First-principles data

Calculations on orthorhombic Pd8Ge3Si (Pmm2, no. 25) (pressure: 4 GPa) with r²SCAN yield a density of states within about 0.4 eV of the Fermi energy of 0.416 states/eV per atom. Measurements on unstrained MnB2 (P6/mmm) find an ordered moment of 2.6 μB (for Mn, 77 K). Calculations on hexagonal MnB2 (P6/mmm, no. 191) (biaxial ε∥ = +2.25%, (0001) plane) with AM05 yield a density of states within about 0.4 eV of the Fermi energy of 0.272 states/eV per atom and a largest local magnetic moment (spin contribution) of 2.218 μB. Calculations on tetragonal RuIrO4 (P-421m, no. 113) with r²SCAN yield a density of states within about 0.4 eV of the Fermi energy of 0.457 states/eV per atom. Calculations on orthorhombic HfCoNiSi2 (F222, no. 22) (ordered F222 structure) with PBEsol yield a density of states within about 0.4 eV of the Fermi energy of 0.625 states/eV per atom and an energy relative to the ordered I-4m2 structure of -7.922 meV/atom. Calculations on hexagonal Hf4AlN3 (P63/mmc, no. 194) with PBE yield a density of states within about 0.4 eV of the Fermi energy of 0.240 states/eV per atom. Calculations on CoGe2 (Cmce) (at 2 GPa) with LDA yield a density of states within about 0.4 eV of the Fermi energy of 0.392 states/eV per atom. With r²SCAN, we obtain for orthorhombic MnFe2PdNi8 (Pmmm, no. 47) a density of states within about 0.4 eV of the Fermi energy of 0.528 states/eV per atom, a spin polarisation in the vicinity of the Fermi level of -45.26 % and a largest local magnetic moment (spin contribution) of 3.565 μB. Calculations on MoRu11 (R32) with PBE yield a density of states within about 0.4 eV of the Fermi energy of 0.907 states/eV per atom. With r²SCAN+D3(BJ), we obtain for hexagonal Ti3C2Ge (P63/mmc, no. 194) (pressure: 4.5 GPa) a density of states within about 0.4 eV of the Fermi energy of 0.292 states/eV per atom. Calculations on rhombohedral Li4Ru3NiO8 (R-3m, no. 166) with WC yield a density of states within about 0.4 eV of the Fermi energy of 0.452 states/eV per atom, a spin polarisation in the vicinity of the Fermi level of -50.59 % and a largest local magnetic moment (spin contribution) of 1.578 μB. With MS2, we obtain for monoclinic ZrW5N6 (C2/m, no. 12) a density of states within about 0.4 eV of the Fermi energy of 0.409 states/eV per atom. Calculations on orthorhombic HfTi3Si4 (Pmn21, no. 31) (biaxial ε∥ = -0.5%, (001) plane) with LDA (remark: doubtful: the average over energy may be far from the value at the Fermi level itself, and can even change the other way) yield a density of states within about 0.4 eV of the Fermi energy of 0.358 states/eV per atom.